[r2SCAN] YRuP (space group P-62m): mean Bader charge (Y) = 1.70 e, mean Bader charge (Ru) = -0.48 e, mean Bader charge (P) = -1.22 e
[r2SCAN] K2TeF6 (space group P42/mnm): formation energy = -2.6 eV per atom
[r²SCAN shifted to the HSE06 gap] CeGaSe2 (space group P21/m): refractive index at 589 nm (at 8° from c) = 3.13, refractive index at 589 nm (nearly perpendicular to the bc plane) = 3.23, refractive index at 589 nm (along b) = 3.45
[r2SCAN] Pt3Au2Ga8 (space group Cmmm): reflectance (450 nm) = 59 %, reflectance (550 nm) = 63 %, reflectance (633 nm) = 64 %, reflectance (650 nm) = 64 %
[r2SCAN] Co2Ni (space group I4/mmm): bulk modulus = 213 GPa
[r2SCAN] Fe2RhPt6 (space group C2/m): mean Bader basin volume (Fe) = 9.7 Å³, mean Bader basin volume (Rh) = 13.7 Å³, mean Bader basin volume (Pt) = 16.4 Å³
[r2SCAN] CaPbTi2O6 (space group Amm2): hole mass (along a) = 1.2 m_e, hole mass (along c) = 1.2 m_e, hole mass (along b) = 1.5 m_e
[r2SCAN] La2Ni4PdSi3 (space group P-4m2): unscreened plasma energy of free electrons = 4.07 eV, least unscreened plasma energy over polarisations = 2.35 eV, lowest plasmon = 14.54 eV, plasmonic quality −ε1/ε2 at 633 nm = 0.24, sunlight absorbed by an opaque piece = 42 %, daylight through a 10 nm film = 31 %